Simulation summary

## Ga dangling bond (backed by two As and one O) with Ge in place of the Ga near the interface of Al2O3 on cation-terminated In0.5Ga0.5As(001), depth 0.3 Å in In$_{0.5}$Ga$_{0.5}$As from interface 2, between its lower cation-terminated (001) face and Al$_2$O$_3$
HISS results
remark: one site in one model; a hybrid's energy for a metal is a doubtful reference; not checked against measurements
passivation reaction energy (negative if exothermic) exchanging atoms with Ge and α-Ga (Fermi level at mid-gap of In0.5Ga0.5As): 1.12 eV